Q: What does PBE give for LaPdInO$_{4}$ [I4mm] (at p = 8 GPa)?
A: The volume per atom is 13.1 Å³/atom.

Task: estimate the LDA result for ordered ZnS$_{0.5}$Te$_{0.5}$ [P3m1].
Answer: volume per atom 22.6 Å³/atom